DFT results

crystal, symmetry, system, theory, result
orthorhombic SnPd2Ba, Pnma, (011) facet, r²SCAN, WF 1.89 eV
orthorhombic MoHfN3, Cmcm, -, r²SCAN, mean atomic volume 10.5 A^3/atom